r²SCAN predicts that As substituting for O (next to 1 Ti) in Ba2SnTiO6 (Amm2) (1 in 18) has a calculated largest gap near EF of 0.744 eV and a calculated HOMO-LUMO gap of 0.000 eV.
revPBE+D3(BJ) gives Sn2S3Te (Imm2) (remark: doubtful: it includes the strain energy of another functional's geometry) a ΔHf of -0.45 eV per atom.
GGA-PBEsol predicts that a (100)-oriented surface of Ni2InBi (Pmn21) (4.0 Å film) has a mean nearest-neighbour (NN) spacing of 2.496 Å, a film thickness (nucleus to nucleus) of 3.596 Å and a shortest interatomic contact of 2.445 Å.
GGA-PBEsol gives a (11-20)-oriented surface of Hg2SSe (P3m1) (6.4 Å film) a calculated Eg (direct) of 1.224 eV.
SevenNet-l3i5 (machine-learned potential) gives a (10-10)-oriented surface of CsTlI2 (P-3m1) (13.5 Å film) a surface energy σ of 0.07 J/m^2.
r²SCAN gives Pd2Au3Ag (C2/m) a shortest interatomic contact of 2.843 Å.
GGA-PBE gives LaCuOS (lanthanum copper oxysulfide) (P4/nmm) a ΔHf of -2.04 eV per atom.
GGA-PBE predicts that a (11-20)-oriented surface of MgSnAs2 (R3m) (8.7 Å film) has an IP of 5.08 eV.
DFT-LDA predicts that neutral N on the Br site in ZnN4H8Br2 (C2/m) (30-atom cell, from the pure elements) (remark: doubtful: it includes the strain energy of another functional's geometry) has an energy of formation of 6.34 eV.
GGA-PBEsol predicts that a (010)-oriented surface of CdPbO2 (P21/m) (6.0 Å film) has an EA of 3.07 eV.
DFT-LDA gives a neutral Ba monovacancy (site 1 of 2) in Ba3ZrTi2O9 (Amm2) (30-atom cell, from the pure elements) (remark: doubtful: it includes the strain energy of another functional's geometry) an energy of formation of 10.13 eV.
GGA-PBE gives a (10-10)-oriented surface of wurtzite zinc(II) oxide (P63mc) (8.5 Å film) a surface energy σ of 0.85 J/m^2.
GGA-PBEsol predicts that neutral Si on the Sn site (site 1 of 4) in Sn2SiGe3 (P3m1) (36-atom cell) has a mean outward displacement of first-shell atoms from the defect site of -0.182 Å and a maximum host-atom displacement of 0.210 Å.
PBE+rVV10L predicts that a (111) film of Co (cobalt) (about 8 Å thick, with Rh for the outermost Co) has a magnetic moment per atom of 1.20 μ_B/atom.
GGA-PBEsol predicts that a (11-20)-oriented surface of LiBiO3 (lithium bismuthate) (R-3c) (10.9 Å film) (remark: doubtful: it includes the strain energy of another functional's geometry) has a surface energy σ of 1.22 J/m^2.
GGA-PBEsol gives a (111)-oriented surface of diamond-cubic germanium (Fd-3m) (16.4 Å film, hydrogen-capped) a surface energy referenced to the bulk and molecular H2 of 0.315 J/m^2.
GGA-PBEsol predicts that KMnO2 (Pnma) has a largest local magnetic moment (spin contribution) of 2.910 μ_B.
rev-vdW-DF2 gives a neutral Mg monovacancy in MgCdSSe (P3m1) (36-atom cell) (remark: doubtful) a total magnetization of the cell of 0.197 μ_B and a largest local magnetic moment (spin contribution) of 0.024 μ_B.
r2SCAN+rVV10 gives a neutral W monovacancy in WVS2Se2 (P3m1) (24-atom cell) a N(E) within ~0.4 eV of EF of 0.402 states/eV per atom, a spin polarisation of the electronic states near the Fermi level of -14.44 %, a total magnetization of the cell of 3.579 μ_B and a largest local magnetic moment (spin contribution) of 0.866 μ_B.
r²SCAN gives a neutral Zn monovacancy (4-fold site) in Zn2Sn3O8 (P63mc) (26-atom cell) a total magnetization of the cell of 2 μ_B and a largest local magnetic moment (spin contribution) of 0.465 μ_B.
r2SCAN+rVV10 gives a (010)-oriented surface of Hg3ZnSe2Te2 (Cm) (6.6 Å film) an IP of 5.32 eV.
rigid-ion Morse (force field) gives MgZnAl4O8 (F-43m) a bulk modulus of 219 GPa.
GGA-PBE gives a N-for-O substitution (next to 2 Mg and 4 Zn) in MgZn3O4 (Pm-3m) (1 in 16) (remark: doubtful: it includes the strain energy of another functional's geometry) a substitution energy E_sub of 4.59 eV.
GGA-PBEsol gives a neutral Zr monovacancy (site 2 of 2) in Hf2Zr2N3 (R3m) (28-atom cell, from the pure elements) an energy of formation of 4.02 eV.